First-principles data

PBEsol + non-self-consistent spin-orbit coupling on rescaled r2SCAN geometries predicts that a free-standing 0.98 nm diameter [110] nanowire of IrAl (Pm-3m) (24 atoms per repeat, as Al12Ir12, 300 K, current along the wire) (remark: not checked against measurements) has a conductance in the ballistic limit of 4.93 G₀, a ballistic conductance per unit area of 0.504 ×10¹⁵ S/m², a Sharvin conductance per unit area relative to the bulk value of 1.64 and a conductivity normalised by its bulk value at the same constant τ of 0.798. PBEsol + non-self-consistent spin-orbit coupling on rescaled r2SCAN geometries predicts that a freestanding [100]-oriented nanowire, 0.75 nm in diameter, of Mo (Im-3m, No. 229) (longitudinal transport at 300 K, 9 atoms per period) (remark: not checked against measurements; functionals differ widely on its moments) has a ballistic electrical conductance for a chemical potential shift of -0.2 eV of 11.2 G₀, a ballistic electrical conductance for a chemical potential shift of -0.1 eV of 12.8 G₀, a ballistic electrical conductance for a chemical potential shift of +0.1 eV of 11.9 G₀ and a ballistic electrical conductance for a chemical potential shift of +0.2 eV of 9.43 G₀. PBEsol on rescaled r2SCAN geometries predicts that a freestanding [111]-oriented nanowire, 0.77 nm in diameter, of Au (Fm-3m, No. 225) (longitudinal transport at 300 K, 19 atoms per period) (remark: not checked against measurements; partly reconstructed from the ideal cut) has a conductance in the ballistic limit of 3.96 G₀, a ballistic conductance per unit area of 0.671 ×10¹⁵ S/m², a Sharvin conductance per unit area relative to the bulk value of 0.785 and a conductivity normalised by its bulk value at the same constant τ of 0.531. r²SCAN predicts that a free-standing 0.48 nm diameter [2-1-10] nanowire of MoP (P-6m2) (4 atoms per repeat, as Mo2P2, 300 K, current along the wire) (remark: not checked against measurements; another spin state competes) has a conductance in the ballistic limit of 2.01 G₀, a ballistic conductance per unit area of 0.875 ×10¹⁵ S/m², a Sharvin conductance per unit area relative to the bulk value of 1.46 and a conductivity normalised by its bulk value at the same constant τ of 0.732.